Task: estimate the HSE06 result for Zr3PdAl3Ge2 (P31m).
Answer: electronic density of states near the Fermi level (within about 0.4 eV) 0.483 states/eV per atom

Q: What does PBEsol give for a neutral Ga vacancy (V_{Ga}) (site 4 of 4) in Sc2ZrGa9 (P4/mmm) (calculated in a cell of 24 atoms)?
A: The electronic density of states near the Fermi level (within about 0.4 eV) is 0.346 states/eV per atom.

Task: estimate the HSE06 result for a Ga atom occupying a Ni lattice site (Ga_{Ni}) (next to 6 Te) in Ni2SbTe3 (P-3m1) (substituted fraction x = 1/12).
Answer: electronic density of states near the Fermi level (within about 0.4 eV) 0.377 states/eV per atom

Task: estimate the PBEsol result for a P atom occupying a Sb lattice site (P_{Sb}) (5-fold site) in Sr2Ir4SnSb3 (C222) (substituted fraction x = 1/9).
Answer: electronic density of states near the Fermi level (within about 0.4 eV) 0.564 states/eV per atom

Task: estimate the r²SCAN+rVV10 result for Fe3Co4NiB4 (Cmm2).
Answer: electronic density of states near the Fermi level (within about 0.4 eV) 0.539 states/eV per atom, spin polarisation near the Fermi level -53.41 % and largest atomic spin magnetic moment 2.576 Bohr magnetons

Q: What does rev-vdW-DF2 give for Au3In2Sb (Cmcm)?
A: The electronic density of states near the Fermi level (within about 0.4 eV) is 0.374 states/eV per atom.

Q: What does r2SCAN give for Zn substituting for Al (next to 8 Al, 1 Mo, 1 Ti and 2 W) in TiWMoAl9 (Fmm2) (1 in 27)?
A: The electronic density of states near the Fermi level (within about 0.4 eV) is 0.286 states/eV per atom.

Task: estimate the r²SCAN+SOC result for a Ga atom occupying a Si lattice site (Ga_{Si}) in Pd2Si (Fm-3m) (substituted fraction x = 1/8).
Answer: electronic density of states near the Fermi level (within about 0.4 eV) 0.414 states/eV per atom

Task: estimate the r²SCAN+D3(BJ)-ATM+SOC result for Sb substituting for Si (site 2 of 2) in Ti5Si4 (P41212) (1 in 16).
Answer: electronic density of states near the Fermi level (within about 0.4 eV) 0.574 states/eV per atom

Task: estimate the HSE06 result for a S atom occupying a Se lattice site (S_{Se}) (3-fold site) in Mo4GaSe8 (I-4m2) (substituted fraction x = 1/16).
Answer: electronic density of states near the Fermi level (within about 0.4 eV) 0.041 states/eV per atom, spin polarisation near the Fermi level -25.10 %, net spin magnetisation per cell 2 Bohr magnetons and largest atomic spin magnetic moment 0.233 Bohr magnetons

Q: What does HISS+SOC give for W substituting for Sc (12-fold site) in Sc5Pd4Si6 (C2/m) (1 in 10)?
A: The electronic density of states near the Fermi level (within about 0.4 eV) is 0.283 states/eV per atom.

Task: estimate the r²SCAN+SOC result for MgAuCu2 (I4/mmm).
Answer: electronic density of states near the Fermi level (within about 0.4 eV) 0.288 states/eV per atom

Task: estimate the BEEF-vdW result for CuHgCo2S4 (P2/m).
Answer: electronic density of states near the Fermi level (within about 0.4 eV) 0.421 states/eV per atom

Q: What does PBEsol give for a Re atom occupying a Mo lattice site (Re_{Mo}) in MoP (P3m1) (substituted fraction x = 1/18)?
A: The electronic density of states near the Fermi level (within about 0.4 eV) is 0.382 states/eV per atom.

Task: estimate the HSE06 result for MoMnInC (P-3m1).
Answer: electronic density of states near the Fermi level (within about 0.4 eV) 0.329 states/eV per atom, spin polarisation near the Fermi level 0.62 % and largest atomic spin magnetic moment 3.469 Bohr magnetons

Q: What does r2SCAN give for neutral Zn on the Ga site (Zn_{Ga}) (site 2 of 2) in Mg5ZnGa4 (P4/mmm) (calculated in a cell of 40 atoms)?
A: The electronic density of states near the Fermi level (within about 0.4 eV) is 0.321 states/eV per atom.